DFT results

BaPt$_{2}$Ga$_{2}$ (I4/mmm); r²SCAN; mean atomic volume 21.4 Å3/atom
Mg2TiB6 (P6/mmm); r²SCAN; phonon-limited resistivity at room temperature along the most conductive direction (r2SCAN) 8.34 μΩ·cm; resistivity ratio of the least conductive to the most conductive direction at the r2SCAN level 1.69; phonon-limited resistivity at 77 K from the Ziman formula (r2SCAN) 0.17 μΩ·cm; phonon-limited temperature coefficient of resistivity α (300 K) 0.615 % per K; Drude mean free time of electrons at room temperature from the r2SCAN functional 19.9 fs; plasma energy ħω_p (r2SCAN) 5.04 eV
NaPtH$_{3}$ (Pm$\bar{3}$m); linear response in r2SCAN; EPC constant λ calculated with r2SCAN 0.30
CsInSb (P4/nmm); r2SCAN+rVV10; volumetric mass density 5.17 g cm⁻³; energy relative to competing phases 61 meV/atom; atomization energy per atom 2.56 eV/atom; N(E$_{F}$) 0.32 per eV per atom
Ag$_{2}$ZnSiO$_{4}$ (Pc); r²SCAN; electron DOS mass 0.35 mₑ; m*$_{e}$ along the lightest axis 0.31 mₑ; electron effective mass in the heaviest direction 0.42 mₑ; vertical energy gap from the conduction band edge to the next band up 3.45 eV; valence-band DOS effective mass 12.74 mₑ; effective hole mass m$_{h}$* along the direction of smallest mass 2.35 mₑ
lithium gallate (LiGaO$_{2}$) (I4$_{1}$/amd); HSE06; E$_{form}$ -2.03 eV/atom
Pb$_{4}$Al$_{2}$O$_{7}$ (P$\bar{3}$m1); r²SCAN; net magnetic moment μ 0.00 μB per atom
YZr$_{3}$N$_{4}$ (Pm$\bar{3}$m); GGA-PBEsol; resistivity ρ at 300 K 13.3 μΩ·cm